According to HISS, C15 Laves phase TaV2 (uniaxial ε_[110] = -3%, ε⊥ = 0) has a density of states within about 0.2 eV of the Fermi level of 0.923 states/eV per atom, an energy relative to the unstrained cell of 10.11 meV/atom and a uniaxial stress, positive in tension of -8.278 GPa. According to HSE, Al2InN3 in P-3m1, #164 has a calculated band gap of 3.83 eV. According to optB88-vdW, RhSi2V2 in P4/mbm, #127 has a density of states within about 0.2 eV of the Fermi level of 0.844 states/eV per atom. According to GGA-PBEsol, ordered KGa0.5Al0.5O2 in P2/m, #10 has a static dielectric constant of 11.0. At the BEEF-vdW level, AgCuScSn in F-43m, #216 shows a density of states within about 0.2 eV of the Fermi level of 0.379 states/eV per atom and a mean Fermi velocity of 6.746 10⁵ m/s. At the GGA-PBEsol level, AuCNS in R3m, #160 shows a lowest optical phonon at the zone centre (negative if imaginary) of -69.57 cm⁻¹, a mean electronic relative permittivity of 5.400 and a long-wavelength refractive index (mean over directions) of 2.324. At the PET-OMat-S (machine-learned potential) level, ordered Mg0.4Hg0.2Zn0.4S in R3m, #160 shows a bulk modulus of 58 GPa. At the GGA-PBEsol level, CsIr3Rb2S6 in Cm, #8 shows a calculated band gap of 1.19 eV.